First-principles data

[HSE06 on r²SCAN geometries] amorphous InGaZnO4 of low density (5.24 g/cm³), In atom (neighbours O at 2.06, 2.07, 2.11 and 2.30 Å; H at 1.79 Å; nearest metal Ga at 3.04 Å; 1.79 Å from the defect) at an O vacancy holding two H (charge +2; as one H on metal and a hydroxyl; the missing O was bonded to 2 In and 2 Zn; nearest metals In at 2.0 Å, In at 2.2 Å, Zn at 2.2 Å, Zn at 2.3 Å and Ga at 3.4 Å) (remark: such values missed their lab check, which had only other elements; a learned potential made the glass): quadrupole coupling C_Q of ¹¹⁵In = -154 MHz, field-gradient asymmetry η = 0.50